rev-vdW-DF2//r²SCAN+rVV10 predicts that the etch step (*Si)GeH3 → *SiH + GeH2(g) (GeH2 leaving; once the site has reacted with 2 H2) on Si0.5Ge0.5(100)-(2×1), with one H on each dimer atom (at the Ge that starts bonded to H at 1.53, H at 1.53, H at 1.54 and Si at 2.40 Å, whose 1.53 Å bond breaks, whose 2.40 Å bond breaks, 1.22 nm² cell) (remark: r2SCAN+rVV10 missed its lab check on desorption; may include the relief of strain in an etched pit; one random arrangement of the alloy) has a reaction energy (to the separated products) of 1.78 eV.

optB88-vdW//rev-vdW-DF2 gives AlH2Cl* dissociation to AlHCl* + H* on the (110) face of Al-terminated D0₂₃ (ZrAl3-type) ZrAl3 (remark: this method puts whole depositions too far uphill) a reaction energy (each species adsorbed separately) of 0.22 eV.

HSE06-D3(BJ)//r²SCAN+rVV10 with a CCSD(T) cluster correction gives the etch step (*Si)SiHF2 + H(g) → *Si• + SiH2F2(g) (H• breaking the last Si-Si back bond) on Si(111) with a full layer of H, one on each top Si atom (surface unit cell of 1.15 nm²) (remark: not checked against measurements) a reaction energy (from the separated reactants to the separated products) of -1.06 eV, a reaction energy (from the separated reactants to the adsorbed products, before desorption) of -1.28 eV and a desorption energy of the gaseous product of 0.22 eV.

r²SCAN+rVV10//rev-vdW-DF2 predicts that the elementary step SiCl2N(CH3)2* → SiClN(CH3)2* + Cl* on the Si-terminated (210) surface of HfSi (cell with b < c < a) (remark: not checked against measurements) has a reaction energy (each species adsorbed separately) of -0.42 eV.

RPBE//rev-vdW-DF2 gives the reaction MoO2Br* → MoO2* + Br* on Mo/Si-terminated tetragonal MoSi2(110) (remark: this method puts whole depositions too far uphill) a reaction energy (each species adsorbed separately) of 0.04 eV.

r²SCAN on r²SCAN+rVV10 geometries gives the reaction Si-Si + HCl → Si-Cl + H-Si of one molecule with one Si-Si bond in amorphous hydrogenated silicon with 10 at.% hydrogen content (simulated as H12Si108) (at one reaction site screened for a low transition-state energy, with a 2.33 Å bond, first shell of attacked Si: 4 Si, of leaving Si: 4 Si at 89°, 111° and 134° from that bond) (remark: the same calculation in r2SCAN+rVV10 missed its lab check on reaction energies; a learned potential made the glass; some cells of the glass have a lower form) a reaction energy (from the free gas and the empty glass, negative if favourable) of 0.05 eV.

RPBE//rev-vdW-DF2 gives the adsorbed-state dissociation Ti(CH3CH(CH3)O)* → Ti* + CH3CH(CH3)O* on Ti5Si3(0001) terminated by both Si and Ti (remark: this method puts whole depositions too far uphill; the program warned about an electronic state) a reaction energy (each species adsorbed separately) of -0.13 eV.

r²SCAN+rVV10 gives the reaction Sr-O + H2 → Sr-H + H-O of one molecule with one Sr-O bond in amorphous SrTiO3 (at one 2.48 Å bond picked as typical, with the attacked Sr bonded to 6 O, and the leaving O to 1 Ti and 3 Sr at angles of 99°, 110° and 149° to the bond) (remark: this method missed its lab check on reaction energies; a learned potential made the glass; other bonds change too; the search is unsure in glasses with a metal; reducing the cations instead may be far more favourable; the attacked bond doesn't fully break) a reaction energy (from the free gas and the empty glass, negative if favourable) of 0.93 eV.

r²SCAN+rVV10 gives the etch step *OH + *OH → *O + H2O(g) (H2O forming from OH and a neighbouring OH; once the site has reacted with 2 HBr) on bare (111) surface of cubic bixbyite In2O3 (1.78 nm² supercell) (remark: not checked against measurements; the initial surface may have a lower form) a reaction energy (to the separated products) of 2.84 eV.

rev-vdW-DF2 on r²SCAN+rVV10 geometries predicts that the reaction B-O + HBr → B-Br + H-O of one molecule with one B-O bond in borophosphosilicate glass with three B and two P to 14 Si (modelled as Si28B6P4O75) (at one 1.36 Å bond picked as typical, with the attacked B bonded to 3 O, and the leaving O to 1 B and 1 Si at an angle of 137° to the bond) (remark: the same calculation in r2SCAN+rVV10 missed its lab check on reaction energies; the glass is a bond-switching model; the attacked bond doesn't fully break) has a reaction energy (from the free gas and the empty glass, negative if favourable) of 0.61 eV.

optB88-vdW//rev-vdW-DF2 gives the bond scission of adsorbed CH3CH2CH2CH that gives CH3CH2CH2C* and H* on platinum (111) (remark: not checked against measurements) a reaction energy (each species adsorbed separately) of -0.69 eV.

RPBE//rev-vdW-DF2 predicts that the reaction AlHCl* → AlH* + Cl* on Al/Ru-terminated RuAl(110) (remark: this method puts whole depositions too far uphill) has a reaction energy (each species adsorbed separately) of 1.04 eV.

RPBE//rev-vdW-DF2 gives the dissociation of adsorbed CH3OH into adsorbed CH3O and H on Rh(111) at an EtCp precoverage of 1.9 nm⁻² (1.57 nm² surface supercell) (remark: not checked against measurements) a reaction energy (each species adsorbed separately) of 0.42 eV.

PBE0-D3(BJ) on r²SCAN+rVV10 geometries gives the reaction Si-H + H2 → Si-H + H2 of one molecule with one Si-H bond in silicon-rich amorphous SiN:H network in which H makes up 13% of the atoms (Si52N56H16 cell) (one 1.49 Å bond chosen as representative, whose attacked Si has 1 H, 1 N and 2 Si neighbours and whose leaving H has 1 Si) (remark: the same calculation in r2SCAN+rVV10 missed its lab check on reaction energies; the glass is a bond-switching model; an exchange, so it measures only a rearrangement of the glass) a reaction energy (from the free gas and the empty glass, with the by-product removed to the gas, negative if favourable) of 0.00 eV.

RPBE//rev-vdW-DF2 predicts that the SiH2Cl2* → SiHCl2* + H* step on Si-terminated NbSi2(10-12) at a CH3 precoverage of 7.8 nm⁻² (1.53 nm² surface supercell) (remark: not checked against measurements; the surface itself rearranges; it may split as it lands; may include a further rebuilding of the surface) has a reaction energy (each species adsorbed separately) of 0.21 eV.

RPBE//rev-vdW-DF2 predicts that CH3CH2OH(ads) → CH3CH2O(ads) + H(ads) on chd-precovered (1.9 nm⁻²) Ru(0001) (1.59 nm² cell, chd: 1,3-cyclohexadiene) (remark: not checked against measurements) has a reaction energy (each species adsorbed separately) of -0.57 eV.

rev-vdW-DF2 gives the reaction Ti(CH3CH(CH3)O)2* → Ti(CH3CH(CH3)O)* + CH3CH(CH3)O* on Si/Ti-terminated C54-TiSi2(131) (axes a < b < c) (remark: this method puts whole depositions too far uphill) a reaction energy (each species adsorbed separately) of 0.99 eV.

rev-vdW-DF2 gives the reaction Hf(NH2)CpCl* → HfCp(NH)Cl* + H* on Hf/N-terminated HfN(100) (remark: this method puts whole depositions too far uphill) a reaction energy (each species adsorbed separately) of -0.36 eV.

optB88-vdW//rev-vdW-DF2 gives the reaction Si2Cl6* → SiCl2SiCl3* + Cl* on Ni/Si-terminated NiSi(010) (axes b < a < c) (remark: not checked against measurements) a reaction energy (each species adsorbed separately) of -1.34 eV.

optB88-vdW//rev-vdW-DF2 gives Al(iPr-amd)Cl2* → AlCl2* + iPr-amd* on the Al-terminated NiAl(100) surface (iPr-amd: N,N'-diisopropylacetamidinate) (remark: this method puts whole depositions too far uphill) a reaction energy (each species adsorbed separately) of -0.12 eV.

optB88-vdW//rev-vdW-DF2 gives SiCl2CH3* → CH3* + SiCl2* on Si-terminated Mo5Si3(110) (remark: not checked against measurements) a reaction energy (each species adsorbed separately) of -0.09 eV.

r²SCAN+rVV10//rev-vdW-DF2 gives the reaction Si2H6* + Cl* → SiH3SiH2* + HCl* on Si-terminated MnP-type RhSi(011) (axes b < a < c) precovered with 8.8 Cl per nm² (1.58 nm² cell) (remark: not checked against measurements; an adsorbed state may be short-lived) a reaction energy (each species adsorbed separately) of -0.48 eV.

RPBE//r²SCAN+rVV10 gives the etch step *W + *OH + HBr(g) → *W-Br + H2O(g) (HBr turning OH into H2O; once the site has reacted with 1 HBr) on adsorbate-free m-WO3(001) (surface unit cell of 1.08 nm²) (remark: not checked against measurements; other bonds change too) a reaction energy (from the separated reactants to the separated products, at the best site found) of 0.34 eV.

rev-vdW-DF2 on r²SCAN+rVV10 geometries gives the reaction Al-O + H2 → Al-H + H-O of one molecule with one Al-O bond in amorphous phase of LaAlO3 (at one 1.78 Å bond between the attacked Al (bonded to 4 O) and the leaving O (bonded to 3 Al and 1 La, at 91°, 92° and 175° to the bond), selected for its low transition state) (remark: the same calculation in r2SCAN+rVV10 missed its lab check on reaction energies; a learned potential made the glass; other bonds change too; the search is unsure in glasses with a metal; the attacked bond doesn't fully break) a reaction energy (from the free gas and the empty glass, negative if favourable) of 0.63 eV.